CH6N4O4 (space group P21/c) (at 6 GPa) was studied in rVV10 (remark: doubtful), where its average electron effective mass equals 3.46 m0. Within PET-OMat-S (machine-learned potential), trigonal Mg-Y-Sn compound Mg<sub>2</sub>Y<sub>3</sub>Sn (space group P-3m1) is found to have a C44 of 20.18 GPa, a Poisson's ratio from the Hill-averaged bulk and shear moduli of 0.301, a polycrystalline P-wave velocity of 4.105 km/s, an aggregate shear-wave velocity V<sub>S</sub> of 2.191 km/s and a Debye temperature derived from elastic moduli of 243.9 K. Within EAM (force field), rhombohedral Co-Ni-Cu compound Co<sub>2</sub>NiCu<sub>2</sub> (space group R-3m) is found to have a volume of 11.4 A^3/atom. Within rev-vdW-DF2, PtNO2F6 (space group Cmmm) (at 2 GPa) is found to have a mean density of states in a window of roughly ±0.2 eV centred on E<sub>F</sub> of 0.677 states/eV per atom, a spin polarization near the Fermi level of -66.65 % and a highest spin magnetic moment among all atomic sites of 0.445 μB.